Computed values

crystal; system; functional; remark; result
OH/H-terminated Ge(100)-(2×1), one of each per dimer, with all OH groups on the same side of the dimer row; reaction O-H* + TiCl4 → O-TiCl3* + HCl (first ligand exchange), 1.28 nm² simulation cell; transition-state theory on HSE06-D3(BJ)//r2SCAN+rVV10 with a CCSD(T) cluster correction; r2SCAN+rVV10 missed its lab check on barriers; "log10 of the rate constant of crossing the barrier in s⁻¹ (from the adsorbed state, 100 °C) 3.2; log10 of the rate constant of crossing the barrier in s⁻¹ (from the adsorbed state, 200 °C) 5.2; log10 of the rate constant of crossing the barrier in s⁻¹ (from the adsorbed state, 300 °C) 6.5; log10 of the rate constant of crossing the barrier in s⁻¹ (from the adsorbed state, 400 °C) 7.4"
otherwise H-covered 3C-SiC(001)-2×1; "reaction SiH2Cl* + H* → SiH2* + HCl(g) (elimination from an adsorbed fragment; the group's Cl leaves with the other site's H, and its Si atom bonds to that site) at the two atoms of one dimer (Si-SiH2Cl and Si-H), 1.52 nm² cell"; transition-state theory on ωB97M-V//r2SCAN+rVV10; "not checked against measurements; a higher saddle may lie on the way; other bonds change too"; "log10 of the rate constant of crossing the barrier in s⁻¹ (1100 °C) 2.7; log10 of the rate constant of crossing the barrier in s⁻¹ (1350 °C) 4.4; log10 of the rate constant of crossing the barrier in s⁻¹ (1600 °C) 5.7"